Simulation summary

Cu5GaGe (Cmcm) by r2SCAN => unscreened plasma energy of free electrons 6.13 eV, least unscreened plasma energy over polarisations 5.49 eV, lowest plasmon 15.06 eV, plasmonic quality −ε1/ε2 at 633 nm 0.67, sunlight absorbed by an opaque piece 30 %, daylight through a 10 nm film 31 %
Ba2Sr3Al5Ge (P-6m2) by r2SCAN => unscreened plasma energy of free electrons 2.13 eV, least unscreened plasma energy over polarisations 1.56 eV, lowest plasmon 10.46 eV, sunlight absorbed by an opaque piece 46 %, daylight through a 10 nm film 25 %, width of hyperbolic range 0.00 eV
In5Ga5Sn (P-6m2) by r2SCAN => unscreened plasma energy of free electrons 6.83 eV, least unscreened plasma energy over polarisations 6.61 eV, lowest plasmon 12.21 eV, plasmonic quality −ε1/ε2 at 633 nm 1.8, sunlight absorbed by an opaque piece 12 %, daylight through a 10 nm film 11 %
AgZnAl6 (Amm2) by r2SCAN => unscreened plasma energy of free electrons 9.88 eV, least unscreened plasma energy over polarisations 9.11 eV, lowest plasmon 15.47 eV, plasmonic quality −ε1/ε2 at 633 nm 1.3, sunlight absorbed by an opaque piece 13 %, daylight through a 10 nm film 11 %